First-principles data

Calculations on ZnGeTeO₆ (space group P312) with HSE06 hybrid DFT yield a formation energy from the elements of -1.3 eV per atom. With r2SCAN meta-GGA, we obtain for the thallium actinium selenide TlAcSe₂ (space group P6₃/mmc) a low-frequency dielectric constant of 20. Calculations on CdAsP (space group I2₁2₁2₁) with HSE06 hybrid DFT yield an average volume per atom of 24 Å³ per atom. With HSE06 hybrid DFT, we obtain for zincblende CuCl a magnetic moment of 0.0 μB/atom. Calculations on the francium uranium tantalum oxide FrUTaO₆ (space group P2₁/m) with GGA-PBEsol yield a magnetic moment of 0.0 μB/atom. With r2SCAN with spin-orbit coupling, we obtain for the platinum iodide PtI₂ (space group P2₁/c) a valence-band-edge spin splitting calculated with r²SCAN of 0.000 meV, a Rashba parameter at the VBM (r2SCAN) of 0.00 eV Å, a r2SCAN spin splitting at the conduction band minimum of 0.000 meV, a Rashba parameter at the conduction band minimum (r2SCAN) of 0.00 eV Å and a valence-band-edge valley splitting calculated with r²SCAN of 0.000 meV. Calculations on Cs₂TeSeS (space group Cc) with r2SCAN+rVV10 yield a pressure dependence of the mean index of refraction d⟨n⟩/dP of 129.96 10⁻³ per GPa, a highest photoelastic stress coefficient of 164.49 per TPa, a maximum acousto-optic figure of merit M_2 for longitudinal waves of 1460.3 10⁻¹⁵ s³/kg and a maximum n⁷p²/(ρv) for Brillouin scattering of 9594 10⁻⁹ m² s/kg. With r2SCAN+rVV10, we obtain for Li₂PdAt₆ (space group P3̄1m) a formation energy from the elements of -0.5 eV per atom.